Within BEEF-vdW, SrCa2Pd in Cmcm is found to have a magnetic moment of 0.0 μB per atom.

tetragonal holmium nickel copper silicide HoNiCuSi₂ in P4/nmm was studied in r²SCAN (remark: 4f moments left out), where its magnetic moment equals 0.0 μB per atom.